First-principles data

In3Nb (I4/mmm, #139) by PET-OMat-S (machine-learned potential) => frequency of the lowest Γ-point optical mode (negative values denote imaginary frequencies) 71.02 cm^-1
PbRaSO6 (P312, #149) by r²SCAN+rVV10 => computed Eg (direct) 1.847 eV
Ru4Nb5Hf3 (I4/mmm, #139) by MACE-MPA-0 (machine-learned potential) => mean atomic volume 17 Å³ per atom
Cd2Zn3Se4Te (Imm2) by PBEsol (remark: doubtful) => orientationally averaged effective hole mass (harmonic average) 0.179 m0
stannite SnCdAg2S4 by PBEsol => frequency of the lowest Γ-point optical mode (negative values denote imaginary frequencies) 36.15 cm^-1, average lattice thermal conductivity at 300 K 1.259 W/m-K, lattice thermal conductivity κ⊥ (normal to c) at 300 K 1.357 W/m-K, phonon thermal conductivity along the c-axis at 300 K 1.062 W/m-K, directionally averaged lattice thermal conductivity at 300 K without isotope scattering 1.265 W/m-K
Al3TaTi2 (Cmmm, #65) by r²SCAN+SOC => formation enthalpy -0.4 eV per atom
γ-Mg2SiO4, under biaxial strain of -3.6% in the (001) plane, other dimensions fixed by rigid-ion Morse (force field) => ΔE vs. the undeformed cell 37.77 meV per atom, mean in-plane stress (negative in compression) -19.19 GPa
Zr2Sc2O7 (Fd-3m, #227) by HSE06 => density 4.837 g/cc, avg. NN distance rNN 2.098 angstrom, unit-cell parameter a 10.18 angstrom, ⟨dNN⟩ (Sc site, 8-fold coordination) 2.332 angstrom